First-principles data

When substitutional titanium (Ti_C) in cubic diamond (C) (charge -1, spin 1/2, about D2d symmetry, nucleus: C with 4 C at 1.54 Å, 4.36 Å from the atom with the most spin, mean of 8 alike) is calculated with r2SCAN on HSE06 geometries (remark: in a test radical the isotropic part was over 25% off the all-electron value), the ¹³C Fermi contact term a is 3.12 MHz and the axial component b of the carbon-13 hyperfine tensor (A∥ = a + 2b) is 0.31 MHz.
When a boron dopant on a silicon site next to a boron dopant on a silicon site (B_Si–B_Si) in 4H-SiC (4H polytype, charge -1, spin 1/2, on the hexagonal site of Si and the hexagonal site of Si, about C1 symmetry, nucleus: C with 1 B at 1.66 Å and 3 Si at 1.89 to 1.92 Å, 3.17 Å from the atom with the most spin) is calculated with HSE06, the ¹³C Fermi contact term a is 9.07 MHz, the axial component b of the carbon-13 hyperfine tensor (A∥ = a + 2b) is 3.05 MHz, the spin density integrated over the atom's Voronoi cell is 0.026 electrons, the net s-electron spin within the atom's projector augmented-wave sphere is 0.002 electrons and the integrated p spin density inside the atomic PAW sphere is 0.015 electrons.
We ran r2SCAN on HSE06 geometries on a carbon dopant on a silicon site next to a silicon vacancy defect (C_Si–Vac_Si) in α-quartz SiO2 (P3_221, #154) (charge -3, spin 1/2, about C1 symmetry, nucleus: C with 3 O at 1.20 to 1.35 Å, part of the defect, 6.07 Å from the atom with the most spin) (remark: HSE06, which gave the structure, may spread the hole too far; in a test radical the isotropic part was over 25% off the all-electron value) and found that its ¹³C Fermi contact term a is 0.00 MHz and its axial component b of the carbon-13 hyperfine tensor (A∥ = a + 2b) is 0.06 MHz.